{"compound": "a-HfO₂ slab with 6.7 surface OH per nm²", "system": "reaction Si2H6 → SiH2(SiH3)* + H*, surface cell area 1.19 nm²", "method": "rev-vdW-DF2//r²SCAN+rVV10", "remark": "r2SCAN+rVV10 missed its lab check on barriers; a lower path may exist; one patch of a glass that a learned potential made; other bonds change too; the saddle may be that of another motion", "ΔE‡ (from the adsorbed state) [eV]": 1.00, "ΔE‡ relative to the separated reactants [eV]": 0.50}